Compound, Space group, System, Theory, Surface energy [J/m²]
Sc₂HfZn₆, "P6/mmm, No. 191", "(101̄0) slab, film thickness 6.4 Å", PET-OMAD-S (machine-learned potential), 1.55
GeSi5C2, P3m1, "(11-20) surface, 6.7 Å film", DFT (PBEsol), 0.72